At the rVV10 level, WMo₃Te₈ [P-6m2, No. 187] (under uniaxial strain of -1% in the [11-20] direction) shows a strain-induced change in total energy of 0.899 meV atom⁻¹ and a uniaxial tensile stress (negative in compression) of -1.105 GPa.
At the SevenNet-l3i5 (machine-learned potential) level, In₄SbAs₃ [P3m1, No. 156] (biaxially strained by -1.6% in the (0001) plane) shows a strain-induced change in total energy of 4.122 meV atom⁻¹ and a mean in-plane stress (negative in compression) of -1.346 GPa.
At the DFT-PBEsol level, SnGe₂Se₃ [Cm, No. 8] (under +4.5% shear between [001] and [010]) shows a strain-induced change in total energy of 1.228 meV atom⁻¹ and a tangential stress of 0.460 GPa.
At the PET-MAD-S 1.6 (machine-learned potential) level, SnGeN₂ [Ima2, No. 46] (under +2.4% shear between [001] and [100]) shows a strain-induced change in total energy of 1.273 meV atom⁻¹ and a tangential stress of 1.248 GPa.